{"compound": "amorphous SiO2 with a surface OH density of 4.1 nm⁻²", "system": "reaction (O)2GaMe* + H2O → (O)2Ga(OH)* + CH4 (co-reactant's ligand exchange; following O-H* + GaMe3 → O-GaMe2* + CH4 and then O-H* + O-GaMe2* → (O)2GaMe* + CH4; the grafted Ga is bonded to two O of the surface), computational cell spanning 1.45 nm^2", "method": "transition-state theory on HSE06-D3(BJ)//r2SCAN+rVV10 with a ωB97M-V cluster correction", "remark": "r2SCAN+rVV10 missed its lab check on barriers; one patch of a glass that a learned potential made", "log10 of the rate of crossing the barrier in s⁻¹ (from the gas at 1 Torr, per free site, 200 °C)": -6.5, "log10 of the rate of crossing the barrier in s⁻¹ (from the gas at 1 Torr, per free site, 300 °C)": -4.9, "log10 of the rate of crossing the barrier in s⁻¹ (from the gas at 1 Torr, per free site, 400 °C)": -3.8, "log10 of the rate constant of crossing the barrier in s⁻¹ (from the adsorbed state, 100 °C)": -10.9, "log10 of the rate constant of crossing the barrier in s⁻¹ (from the adsorbed state, 200 °C)": -5.8, "log10 of the rate constant of crossing the barrier in s⁻¹ (from the adsorbed state, 300 °C)": -2.6}
{"compound": "bare Ge(100)-p(2×2), buckled-dimer reconstruction", "system": "reaction N2H4 → NHNH2* + H* (dissociative adsorption), 1.28 nm² simulation cell", "method": "transition-state theory on RPBE//r2SCAN+rVV10", "remark": "r2SCAN+rVV10 missed its lab check on barriers", "log10 of the rate of crossing the barrier in s⁻¹ (from the gas at 1 Torr, per free site, 300 °C)": -3.4, "log10 of the rate of crossing the barrier in s⁻¹ (from the gas at 1 Torr, per free site, 400 °C)": -2.7, "log10 of the rate constant of crossing the barrier in s⁻¹ (from the adsorbed state, 100 °C)": -2.1, "log10 of the rate constant of crossing the barrier in s⁻¹ (from the adsorbed state, 200 °C)": 0.9, "log10 of the rate constant of crossing the barrier in s⁻¹ (from the adsorbed state, 300 °C)": 2.9, "log10 of the rate constant of crossing the barrier in s⁻¹ (from the adsorbed state, 400 °C)": 4.3}